compound; symmetry; theory; ρ_calc [g/cm^3]; energy relative to competing phases [meV per atom]; E_coh [eV per atom]
KLiO5Si2; P2_1; r2SCAN; 2.57; -15; 5.69